[r²SCAN] Hf2Pt2AlBi (I-42d): ⟨q_Bader⟩(Hf) = 1.79 e, ⟨q_Bader⟩(Pt) = -2.57 e, ⟨q_Bader⟩(Al) = 1.73 e, ⟨q_Bader⟩(Bi) = -0.16 e